DFT results

[MS-PBEl] VTa4NbC6 [P-3m1]: mean density of states in a window of roughly ±0.4 eV centred on EF = 0.359 states/eV per atom
[HSE06] Mn2NiPt9 [P-3m1]: mean density of states in a window of roughly ±0.4 eV centred on EF = 0.585 states/eV per atom, spin polarisation of the electronic states near the Fermi level = -6.31 %, largest local magnetic moment (spin contribution) = 4.353 μ_B
[r2SCAN+SOC] ZrMo4VN6 [R3]: mean density of states in a window of roughly ±0.4 eV centred on EF = 0.578 states/eV per atom
[HISS] 1T-niobium(IV) telluride: mean density of states in a window of roughly ±0.4 eV centred on EF = 0.468 states/eV per atom
[rVV10] Cu2VTe4 [P-42m]: mean density of states in a window of roughly ±0.4 eV centred on EF = 0.695 states/eV per atom, isotropic shear modulus μ (Hill approximation) = 8.54 GPa, isotropic Young's modulus in the Voigt–Reuss–Hill (VRH) scheme = 23.01 GPa, elastic stiffness c11 = 47.24 GPa, elastic stiffness c12 = 14.77 GPa, elastic stiffness c13 = 17.77 GPa
[PBEsol] LaZnAl [Imm2]: mean density of states in a window of roughly ±0.4 eV centred on EF = 0.609 states/eV per atom, direction-averaged ωp = 2.437 eV, bulk resistivity × MFP, directional mean = 31.11 10⁻¹⁶ Ω m²
[HSE06] BaSrAu4Ag2Zn4 [C2/m]: mean density of states in a window of roughly ±0.4 eV centred on EF = 0.314 states/eV per atom
[HSE06] modderite (cobalt monoarsenide): mean density of states in a window of roughly ±0.4 eV centred on EF = 0.334 states/eV per atom, maximum zone-centre vibrational frequency of the computational cell = 315.4 1/cm
[rVV10] Zr2HfNbSe8 [C2/m], +2% biaxial strain parallel to (100), zero out-of-plane strain: mean density of states in a window of roughly ±0.4 eV centred on EF = 0.394 states/eV per atom, strain energy = 6.159 meV atom⁻¹, average in-plane normal stress (+ tensile, − compressive) = 1.853 GPa
[LDA+SOC] IrRuPt2O8 [Immm]: mean density of states in a window of roughly ±0.4 eV centred on EF = 0.531 states/eV per atom, largest local magnetic moment (spin contribution) = 0.088 μ_B, maximum magnitude of the site-projected orbital moment = 0.017 μ_B
[PBEsol] 1T-niobium(IV) sulfide: mean density of states in a window of roughly ±0.4 eV centred on EF = 0.534 states/eV per atom
[r2SCAN+SOC] Ge13C [I-4m2], under biaxial strain of +1% in the (001) plane: mean density of states in a window of roughly ±0.4 eV centred on EF = 0.078 states/eV per atom
[LDA] CaCu2Si2 [Fmmm]: mean density of states in a window of roughly ±0.4 eV centred on EF = 0.309 states/eV per atom
[HSE06] CGe12Si3 [P3m1]: mean density of states in a window of roughly ±0.4 eV centred on EF = 0.037 states/eV per atom
[PBEsol] ordered WSi0.25Ge1.75 [Imm2]: mean density of states in a window of roughly ±0.4 eV centred on EF = 0.255 states/eV per atom, isotropic shear modulus μ (Hill approximation) = 152.5 GPa, isotropic Young's modulus in the Voigt–Reuss–Hill (VRH) scheme = 363.4 GPa, maximum zone-centre vibrational frequency of the computational cell = 345.7 1/cm, E_mix (ref. WSi2 and WGe2, both I4/mmm) = 9.535 meV atom⁻¹, Poisson's ratio from the Hill-averaged bulk and shear moduli = 0.191
[r2SCAN+D3(BJ)-ATM] Hf5Mo [Cmmm]: mean density of states in a window of roughly ±0.4 eV centred on EF = 0.968 states/eV per atom
[r²SCAN] NiPt5Cu4Ga2 [C2/m], P = 12 GPa: mean density of states in a window of roughly ±0.4 eV centred on EF = 0.378 states/eV per atom
[PBEsol] Ta2NbOs3Rh6 [C2/m]: mean density of states in a window of roughly ±0.4 eV centred on EF = 0.687 states/eV per atom, isotropic shear modulus μ (Hill approximation) = 174.0 GPa, isotropic Young's modulus in the Voigt–Reuss–Hill (VRH) scheme = 440.4 GPa, maximum zone-centre vibrational frequency of the computational cell = 241.1 1/cm, E_mix (ref. TaOsRh2 and NbOsRh2, both P4/mmm) = -0.054 meV atom⁻¹, Poisson's ratio from the Hill-averaged bulk and shear moduli = 0.265
[HSE06] ZrTiZnN [P2/m]: mean density of states in a window of roughly ±0.4 eV centred on EF = 0.385 states/eV per atom, isotropic shear modulus μ (Hill approximation) = 84.99 GPa, isotropic Young's modulus in the Voigt–Reuss–Hill (VRH) scheme = 211.3 GPa, maximum zone-centre vibrational frequency of the computational cell = 615.4 1/cm, E_mix (ref. Ti2ZnN and Zr2ZnN, both R-3m) = 64.06 meV atom⁻¹, Poisson's ratio from the Hill-averaged bulk and shear moduli = 0.243
[HSE06] ditantalum silicide [I4/mcm]: mean density of states in a window of roughly ±0.4 eV centred on EF = 0.424 states/eV per atom
[AM05] anti-CdI2-type dititanium monoxide [P-3m1]: mean density of states in a window of roughly ±0.4 eV centred on EF = 0.433 states/eV per atom
[r²SCAN] Nb10SnPb [C2/m], ε_[100] = -1.5%, uniaxial: mean density of states in a window of roughly ±0.4 eV centred on EF = 0.788 states/eV per atom, strain energy = 1.684 meV atom⁻¹, axial stress under uniaxial loading (tensile positive) = -2.030 GPa
[OFR2] Ta2ZrN3 [Ima2], in the Ta2NbN3 lattice: mean density of states in a window of roughly ±0.4 eV centred on EF = 0.246 states/eV per atom
[WC] MgPt2Zn3 [Cmmm]: mean density of states in a window of roughly ±0.4 eV centred on EF = 0.325 states/eV per atom
[HSE06] CuNiBi2In8 [I4/mmm]: mean density of states in a window of roughly ±0.4 eV centred on EF = 0.380 states/eV per atom, maximum zone-centre vibrational frequency of the computational cell = 166.1 1/cm, E_mix (ref. NiBiIn4 and CuBiIn4, both P4/mmm) = 0.030 meV atom⁻¹
[r²SCAN] AlB2-type hafnium diboride: mean density of states in a window of roughly ±0.4 eV centred on EF = 0.093 states/eV per atom, direction-averaged ωp = 4.828 eV, ωp (basal plane) = 4.907 eV, Drude plasma frequency for light polarized along c = 4.668 eV, bulk resistivity × MFP, directional mean = 21.73 10⁻¹⁶ Ω m², resistivity–mean free path product in the basal plane = 21.07 10⁻¹⁶ Ω m²
[LDA] CdMgSn [P4/nmm]: mean density of states in a window of roughly ±0.4 eV centred on EF = 0.365 states/eV per atom
[optB86b-vdW] CV2 [P-3m1]: mean density of states in a window of roughly ±0.4 eV centred on EF = 0.635 states/eV per atom, direction-averaged ωp = 2.463 eV, ωp (basal plane) = 2.401 eV, Drude plasma frequency for light polarized along c = 2.583 eV, bulk resistivity × MFP, directional mean = 23.75 10⁻¹⁶ Ω m², resistivity–mean free path product in the basal plane = 25.05 10⁻¹⁶ Ω m²
[PBEsol] Sc6PdAuIn4 [I4/mmm]: mean density of states in a window of roughly ±0.4 eV centred on EF = 0.798 states/eV per atom, isotropic shear modulus μ (Hill approximation) = 30.85 GPa, isotropic Young's modulus in the Voigt–Reuss–Hill (VRH) scheme = 82.41 GPa, elastic stiffness c11 = 143.2 GPa, elastic stiffness c12 = 30.86 GPa, elastic stiffness c13 = 78.65 GPa
[LDA] ordered Pd5Zn0.5Hg0.5 [C2/m]: mean density of states in a window of roughly ±0.4 eV centred on EF = 1.192 states/eV per atom
[HSE12+SOC] Ti3Ta2NbC6 [P-3m1]: mean density of states in a window of roughly ±0.4 eV centred on EF = 0.224 states/eV per atom
[HSE06] ScZrNi2 [Cmmm]: mean density of states in a window of roughly ±0.4 eV centred on EF = 0.640 states/eV per atom